1. hafnium vanadium silicide (HfVSi₂) in Pmmm: PET-MAD-S 1.6 (machine-learned potential) lowest optical phonon at the zone centre (negative if imaginary) -140.3 cm⁻¹
2. C5Si in P3m1, +0.75% biaxial strain in the (0001) plane: PBEsol lowest optical phonon at the zone centre (negative if imaginary) 279.1 cm⁻¹, mean electronic relative permittivity 6.937, long-wavelength refractive index (mean over directions) 2.634, birefringence (extraordinary less ordinary index) -0.038
3. Mg-Zn compound MgZn in P6̄m2, ε_biax = -0.75% in the (0001) plane: PET-MAD-S 1.6 (machine-learned potential) lowest optical phonon at the zone centre (negative if imaginary) 141.1 cm⁻¹
4. GaAlNP in P3m1, +0.8% biaxial strain in the (0001) plane: SevenNet-l3i5 (machine-learned potential) lowest optical phonon at the zone centre (negative if imaginary) 56.19 cm⁻¹
5. SnPb₃SeTe₃ in P4/mmm: GFN1-xTB (tight binding) lowest optical phonon at the zone centre (negative if imaginary) -64.03 cm⁻¹
6. wurtzite aluminum nitride in P6₃mc, ε_biax = -2.4% in the (0001) plane: AM05 lowest optical phonon at the zone centre (negative if imaginary) 223.3 cm⁻¹
7. MoB₄ (molybdenum tetraboride) in Immm: PET-OMat-S (machine-learned potential) lowest optical phonon at the zone centre (negative if imaginary) 391.7 cm⁻¹
8. barium beryllium sulfide (BaBeS₄) in P2₁/c: PET-MAD-S 1.6 (machine-learned potential) lowest optical phonon at the zone centre (negative if imaginary) -285.9 cm⁻¹
9. Ru-Ni compound Ru₂Ni in P6̄2m: PET-OMat-S (machine-learned potential) lowest optical phonon at the zone centre (negative if imaginary) 164.1 cm⁻¹
10. copper bismuth bromide (CuBiBr₄) in R3̄m: PET-MAD-S 1.6 (machine-learned potential) lowest optical phonon at the zone centre (negative if imaginary) -74.76 cm⁻¹
11. Sr2PbHf3O9 in P4/mmm: PBE lowest optical phonon at the zone centre (negative if imaginary) -79.52 cm⁻¹
12. anatase titania in I4₁/amd, 4 GPa: PBEsol lowest optical phonon at the zone centre (negative if imaginary) 149.6 cm⁻¹, mean electronic relative permittivity 6.707, long-wavelength refractive index (mean over directions) 2.590, birefringence (extraordinary less ordinary index) -0.125 [observed: TiO2 (anatase, I41/amd) at ambient pressure: electronic permittivity = 6.25 (single crystal, from square of refractive index), refractive index = 2.554 (at 589 nm), size of the birefringence = 0.073 (at 589 nm)]